hexagonal BN, complex of O at the N position and N on the B site, at the measured lattice, charge -1, Cs symmetry, atom: the defect's O, with 2 B as neighbours | HSE06 | largest wavenumber from the one-atom partial Hessian (rest of the lattice frozen) 953 cm⁻¹
single interstitial Ge atom in a-SiBCN:H with 8% H, q = +4, EF = Eg/2 above the VBM, average of the lowest-energy sites of all cells | r²SCAN (remark: not checked against measurements; the glass is a bond-switching model; the guest binds to a flaw of the glass in some cells; charge or spin leaves the guest in some cells; the glass settled further in some cells) | solution energy referenced to bulk Ge 5.22 eV | dissolution energy with respect to a free Ge atom 1.34 eV
bare Pnma-NiSi(010) (shortest cell edge along b), surface Ni atom (bonded to 6 Si, and to Ru of the adsorbate; 1.3 Å below the adsorbate-free surface's top heavy atom) beside intact adsorbed RuCp2, coverage = 0.89/nm2 | PBEsol ΔSCF on r²SCAN+rVV10 geometries (remark: its lab check passed, but had no case like this; the thin slab distorts; the surface is metastable, as it has a lower form; partly dissociated, with a bond stretched by over 18%; its calibration, in a metal, may not carry over) | Ni 2p3/2 core-level binding energy relative to EF (calibrated against one experimental peak) 853.32 eV
the reaction OH* → H* + O* on Al/Ru-terminated RuAl(110) | optB88-vdW//rev-vdW-DF2 (remark: the same calculation in rev-vdW-DF2 missed its lab check) | Ea from the adsorbed reactant 0.81 eV
vacuum-separated Hf0.5Zr0.5O2 (001) slab containing 6 cation planes and constructed from the non-centrosymmetric orthorhombic structure (space group Pca2_1), polar axis ∥ c, alternating Hf/Zr planes, 2 H2O added per face per 26 Å², +/− faces from as-cut P | PBEsol on r²SCAN+rVV10 geometries (remark: the same calculation in r2SCAN+rVV10 missed its lab check; the film left that phase as it relaxed, and what it became depends on the search; rough, as the bare film leaves this phase) | binding energy per adsorbed H2O relative to the pristine film (negative for favorable binding) -1.371 eV
alpha-Al2O3 in R-3c, Hf on Al's site next to Mg on Al's site, charge +1, spin 1/2, about C1 symmetry, nucleus: O with 3 Al at 1.86 to 1.95 Å and 1 Mg at 2.10 Å, 2.71 Å from the atom with the most spin | PBEsol on HSE06 geometries | isotropic ¹⁷O hyperfine constant A_iso -1.76 MHz | ¹⁷O anisotropic hfi parameter (A∥ − a)/2 -5.26 MHz | CQ(¹⁷O) 2.77 MHz | ∫(ρ↑ − ρ↓) dV over the atom's Voronoi cell 0.031 electrons
4-layer GaSe in the AbbA-BaaB-AbbA-BaaB stacking order, site letters run upward through the stack, cations lowercase and anions uppercase | optB86b-vdW (remark: not checked against measurements; sensitive to the choice of valence shells) | Δz between the facing atomic planes of layers 1 and 2 (bottom layer = 1) 3.254 Å | Δz between the facing atomic planes of layers 2 and 3 (bottom layer = 1) 3.246 Å | Δz between the facing atomic planes of layers 3 and 4 (bottom layer = 1) 3.254 Å
hydroxylated monoclinic ZrO2 (-111) facet with 4.5 μ-OH groups per nm², O atom (bonded to C and Si, and to Zr of the surface; one of 3 alike) of intact adsorbed Si(OEt)4, coverage = 0.75/nm2 | PBEsol ΔSCF on r²SCAN+rVV10 geometries (remark: its lab check passed, but had no case like this; a bond of the surface opens) | O 1s binding energy (referenced to the vacuum level of the adsorbate-free surface, calibrated to one measured line) 537.21 eV | ΔBE(O 1s) vs. the substrate peak 2.38 eV
Ge on W's site in amorphous W64B20N16, mean over sites | RPBE on r²SCAN geometries (remark: not checked against measurements; a learned potential made the glass) | substitution energy with bulk Ge and bulk W as reference states 1.26 eV
beta-Si3N4 in P63/m, Hf on Si's site next to Hf on Si's site, charge 0, atom: Hf with 5 N at 1.98 to 2.87 Å, part of the defect | PBEsol ΔSCF on r²SCAN geometries (remark: such values missed their lab check, which had only other elements; the frozen core may make Hf's shifts 10 to 20% too large) | Hf 4f XPS chemical shift vs. Hf on the Si site (q = 0) -0.03 eV
O-site vacancy in amorphous quaternary In–W–Zn–O, In:W:Zn = 3:1:2, site average | HISS + transition-state theory with r²SCAN prefactors (remark: a learned potential made the glass; not checked against measurements) | log10 of the vacancy hop rate (s⁻¹), lowest-barrier hop, charge state +2, 100 °C 3.6 | log10 of the vacancy hop rate (s⁻¹), lowest-barrier hop, charge state +2, 250 °C 6.4 | log10 of the vacancy hop rate (s⁻¹), lowest-barrier hop, charge state +2, 400 °C 7.9
film of SiO2 on (001) Si0.75Ge0.25 fully strained to Si, O atom (bonded to 2 Si at 1.60 Å with an angle of 164°; 5.5 Å from the defect's centre; 3.6 Å into the amorphous SiO2 from the interface) at interstitial H (charge +1; 4.8 Å into the amorphous SiO2 from the interface) in a stack | HSE06 (remark: one small model of the interface; the alloy is an ordered stand-in) | ground-state IAO charge of O -0.92 e
Rh/Nb(110) (single adatom) | PBEsol (remark: the same calculation in r2SCAN+rVV10 missed its lab check on barriers) | adatom migration barrier for hopping in the most favorable direction 0.511 eV
clean AlN(10-10) surface, ordered monolayer of the carboxylic acid C9H18O2 (R-COOH → RCOO* + H*, R = octyl, H* on a surface anion), 4.32 molecules/nm², 2 per cell | BEEF-vdW on rev-vdW-DF2 geometries (remark: not checked against measurements) | reaction energy per molecule relative to the uncoated surface and gas-phase molecules (negative = favorable) -4.35 eV
wurtzite GaN in P63mc, complex of Li at the Ga position and As at the N position, charge 0, atom: Ga with 3 N at 1.93 to 1.94 Å and 1 As at 2.34 Å, 2.3 Å from the defect | HSE06 ΔSCF on r²SCAN geometries (remark: such values missed their lab check, which had only other elements; HSE06 may give another structure) | Ga 2p binding energy shift with respect to the pristine bulk -0.02 eV
the reaction IrCl(CO)3* → Ir(CO)3* + Cl* on Ir(111) precovered with 7.8 Si per nm², 1.03 nm² cell | harmonic transition-state theory on r²SCAN+rVV10//rev-vdW-DF2 (remark: the same calculation in rev-vdW-DF2 missed its lab check on clean surfaces' barriers; a bond is so stretched that an adsorbate may be little more than its pieces; it may split as it lands; the surface itself rearranges; may be too fast, as any rise to the separated fragments isn't counted) | log10(kf/s⁻¹) at 200 °C 11.9 | log10(kf/s⁻¹) at 300 °C 12.0 | log10(kf/s⁻¹) at 400 °C 12.1
surface reaction HCl(ads) → Cl(ads) + H(ads) on Ni(111) | RPBE//rev-vdW-DF2 (remark: the path may rise further; only an estimate, as no saddle converged; the reactant is unbound in this method, so this means little; the top lies below the separated reactants or products) | Ea from the adsorbed reactant -0.12 eV
Cl diffusion along the coincidence interface between Cu (111) and Ru (0001), 13:12 lattice match, 16.1° rotation, strains of -2.7% and -2.7% in Ru | RPBE (remark: the same calculation in r2SCAN missed its lab check; an idealized interface) | activation energy Q for diffusion parallel to [-101], incl. any defect formation 1.35 eV | activation energy Q for diffusion parallel to [1-21], incl. any defect formation 1.35 eV | activation energy in the easiest direction minus the bulk value 0.10 eV | Qgb,min − Q_bulk + E_seg -0.31 eV
ligand-exchange pathway from HfH2I2 + SiH4 to HfH3I + SiH3I in the gas phase | PBE0-D3(BJ)//ωB97X-D3(BJ) (remark: not checked against measurements) | enthalpy of reaction at 298 K 125.6 kJ mol⁻¹
amorphous Ga-Zn oxide (Ga:Zn = 2:1), Ga atom (bonded to 4 O; 2.52 Å from the defect) at an O vacancy (charge 0; the missing O was bonded to 2 Ga and 1 Zn; nearest metals Ga at 1.6 Å, Zn at 1.8 Å, Ga at 2.3 Å, Ga at 2.5 Å and Zn at 3.4 Å) | r²SCAN (remark: such values missed their lab check; a learned potential made the glass) | ⁷¹Ga quadrupole coupling constant (C_Q) 14.2 MHz | EFG tensor asymmetry 0.86
Zr in P63/mmc, Ir in an interstitial position | r²SCAN | μ(Ir) 0 μ_B | defect relaxation volume 20.9 Å^3 | minimum Ir-Zr distance 2.54 Å
C diffusion along the coincidence interface between Cu (111) and Ti (0001), 4:3 lattice match, 30° rotation, strains of -0.6% and -0.6% in Ti | PBEsol (remark: the same calculation in r2SCAN missed its lab check; an idealized interface; the defect probably lies lower away from the interface) | activation energy Q for diffusion parallel to [-101], incl. any defect formation 0.25 eV | activation energy Q for diffusion parallel to [1-21], incl. any defect formation 0.25 eV | activation energy in the easiest direction minus the bulk value -0.95 eV | Qgb,min − Q_bulk + E_seg -3.12 eV
glassy Ga2O3, O atom (of a hydroxyl; neighbours Ga at 1.86 Å (which has 4 O), Ga at 1.95 Å (5 O); H at 1.009 Å; 1.01 Å from the defect) at interstitial H (charge +1; as a hydroxyl; nearest metals Ga at 2.4 Å, Ga at 2.4 Å, Ga at 2.6 Å, Ga at 2.7 Å and Ga at 3.4 Å) | r²SCAN with a full core hole (remark: such values missed their lab check; a learned potential made the glass) | E_onset(with defect) − E_onset(without defect) for the same atom's O K-edge absorption 2.71 eV | O K-edge NEXAFS centroid shift referenced to the same atom without the defect 1.26 eV
α-cristobalite SiO2(101) with 4.9 single silanols per nm², reaction O-H* + B(OiPr)3 → O-B(OiPr)2* + iPrOH (first ligand exchange), 1.63 nm² cell | transition-state theory on HSE06-D3(BJ)//r²SCAN+rVV10 with a ωB97M-V cluster correction (remark: r2SCAN+rVV10 missed its lab check on barriers) | log10(kf/s⁻¹) at 100 °C starting from the adsorbed pre-reaction complex -0.5 | log10(kf/s⁻¹) at 200 °C starting from the adsorbed pre-reaction complex 2.1 | log10(kf/s⁻¹) at 300 °C starting from the adsorbed pre-reaction complex 3.8 | log10(kf/s⁻¹) at 400 °C starting from the adsorbed pre-reaction complex 4.9
the aqueous cleavage of the Si-N bond of Si(CH3)3-NHSiH3 (a cluster model of SiCN) by H2PO4⁻, 3 further explicit waters, etchant at 1 mol/L, direct path with no adduct | r²SCAN-D4/SMD//B3LYP-D4 (remark: this method missed its lab check; the change with temperature is unreliable; ωB97M-V's Si-N barriers are far below those from measured etch rates) | common logarithm of the transition-state theory (TST) rate per bond per second in 1 molar etchant at 80 °C -1.3 | common logarithm of the transition-state theory (TST) rate per bond per second in 1 molar etchant at 160 °C -0.4
WN in Pm-3m, Sb in an interstitial position | RPBE on r²SCAN geometries (remark: not checked against measurements; it pushes an atom of W off its site) | solution energy of Sb relative to bulk Sb 5.66 eV
WC in P-6m2, WC-type structure, in shear on (0001) along [2-1-10], other stresses relaxed | r²SCAN | shear force per unit deformed area at 1.4% shear strain 4.44 GPa | shear force per unit deformed area at 3.5% shear strain 11.0 GPa | shear force per unit deformed area at 7% shear strain 21.4 GPa | shear force per unit deformed area at 10.5% shear strain 30.7 GPa | shear force per unit deformed area at 14% shear strain 38.0 GPa
InSb (F-43m) with Ge replacing 6.25% of the Sb atoms (9.0×10²⁰ cm⁻³), ordered doping with neutral centers, lattice parameters constrained to undoped r2SCAN+rVV10 values, excluding spin-orbit coupling | r²SCAN (remark: the same calculation in HSE06 missed its lab check) | BM shift (undoped host, RBA, same hole density p) 0.615 eV | optical effective mass of the undoped host at the same hole concentration in the rigid-band approximation 0.400 m₀ | ħω_p (unscreened, undoped host in the RBA, equal hole density) 1.76 eV
amorphous In-Ga-O with In:Ga = 1:5, O atom (neighbours Ga at 1.85 Å (which has 4 O), Ga at 1.88 Å (3 O), Ga at 1.90 Å (5 O); 2.54 Å from the defect) at an O vacancy holding one H (charge 0; as H on metal; the missing O was bonded to 4 Ga; nearest metals Ga at 1.9 Å, Ga at 2.1 Å, Ga at 2.5 Å, Ga at 2.5 Å and Ga at 2.6 Å) | HSE06 on r²SCAN geometries (remark: a learned potential made the glass; it may ionize in a larger cell; this form is never the stable one in HSE06) | site-projected s spin magnetisation (PAW sphere) 0.010 electrons | p component of the local spin magnetization in the PAW sphere 0.035 electrons
Si in Fd-3m, Tl substituting for Si at the 90° Shockley partial, Burgers vector 1/6⟨112⟩, line along ⟨110⟩, glide plane (111), core structure: glide set, with the single-period reconstruction, one defect per 15.4 Å of line | r²SCAN (remark: not checked against measurements) | 0/-1 charge-state transition energy in the bulk crystal, away from the dislocation, referenced to the bulk valence band edge 0.11 eV
substitutional Ga on an Hf site near the amorphous HfO2/amorphous In3GaZn2O8 interface, d = 5.8 Å from interface 1 into a-HfO2, local coordination 6 × O | TASK (remark: one site in one model; shallow levels aren't counted) | stable defect charge from VBM to CBM of amorphous In3GaZn2O8 -1 e
B on Ru's site in amorphous Ru72B28, mean over sites | PBEsol on r²SCAN geometries (remark: not checked against measurements; a learned potential made the glass; some hops differ from the host atom's; only 2 sites gave a value; sites were chosen for an easy hop of the host's atom) | solute–vacancy binding energy for an adjacent Ru vacancy (positive = attraction) 0.05 eV